Calculated properties

| compound | case | theory | remark | (0/-1) trap energy level above the β-Ga2O3 valence band (ET − EV) [eV] |
|---|---|---|---|---|
| N on O's site near the interface of amorphous Al2O3 on β-Ga2O3(-201) | 5.9 Å into the β-Ga2O3 from interface 1 | r2SCAN | one site in one model; the same calculation in HSE06 missed its lab check | 0.91 |